{"formula": "TiNb3B4", "sg": "Cm", "xc": "PBEsol+DMFT", "theoretical E_gap [eV]": 0.00}
{"formula": "tetragonal ZrCuAl5", "sg": "#123", "xc": "HSE", "theoretical E_gap [eV]": 0.00}
{"formula": "hexagonal Ca2SrCl6", "sg": "#189", "xc": "vdW-DF2", "theoretical E_gap [eV]": 4.52}
{"formula": "V8NiPd2Pt", "sg": "C2/m", "xc": "optB88-vdW", "theoretical E_gap [eV]": 0.00}
{"formula": "monoclinic Sr2Ga2Al2TeS7", "sg": "#8", "case": "ε_[100] = -2.4%, uniaxial", "xc": "HSE", "theoretical E_gap [eV]": 3.74}
{"formula": "tetragonal HfSnO4", "sg": "#113", "case": "periodic 2/2 multilayer", "xc": "r²SCAN", "theoretical E_gap [eV]": 3.35}
{"formula": "Rb4SSe", "sg": "P4/mmm", "xc": "B1WC", "theoretical E_gap [eV]": 2.88}
{"formula": "CaAl2Ge2O8", "sg": "P-3", "case": "on the lattice of SrAl2Ge2O8", "xc": "r²SCAN", "theoretical E_gap [eV]": 4.27}
{"formula": "Ag4Zn2Si2Se3S5", "sg": "P1", "case": "+3% uniaxial strain along [100]", "xc": "r2SCAN0", "theoretical E_gap [eV]": 3.41}
{"formula": "orthorhombic GaSc2AlN4", "sg": "#47", "xc": "HSE", "theoretical E_gap [eV]": 1.78}
{"formula": "trigonal Nb7MoC4", "sg": "#156", "xc": "HSE", "theoretical E_gap [eV]": 0.00}
{"formula": "ZnYAl4", "sg": "Immm", "xc": "LDA (VWN)", "theoretical E_gap [eV]": 0.00}
{"formula": "tetragonal TiIrAgAl6", "sg": "#99", "xc": "HISS", "theoretical E_gap [eV]": 0.00}
{"formula": "trigonal Na3In3SeS5", "sg": "#157", "case": "1 GPa", "xc": "TASK", "theoretical E_gap [eV]": 3.02}
{"formula": "tetragonal In2Al3P5", "sg": "#119", "xc": "TM", "theoretical E_gap [eV]": 1.53}
{"formula": "MgCd3Te4", "sg": "P3m1", "case": "+2% uniaxial strain along [1-100]", "xc": "HSE", "theoretical E_gap [eV]": 1.76}